DFT results

DFT-PBEsol predicts that Ti2MnF9 [P-3m1] has a heat of formation of -3.12 eV/atom. DFT-PBEsol predicts that AuBa [Pnma, no. 62] has a heat of formation of -0.68 eV/atom. hybrid DFT (HSE06) gives AuYOS [Cmme, no. 67] a heat of formation of -2.08 eV/atom. PET-OMat-S (machine-learned potential) predicts that CoNiPt2 [P-1] has a heat of formation of -0.08 eV/atom. WC gives GaAgOS [P2₁/c, no. 14] (remark: doubtful: it includes the strain energy of another functional's geometry) a heat of formation of -0.93 eV/atom. r2SCAN+D4 gives GaIn₃Te₄ [P3m1, no. 156] a heat of formation of -0.43 eV/atom. optPBE-vdW predicts that Sn₄Ag₂Pd [C2/m, no. 12] has a heat of formation of -0.11 eV/atom. GAM predicts that NiTaSi [Pnma, no. 62] has a heat of formation of -1.03 eV/atom.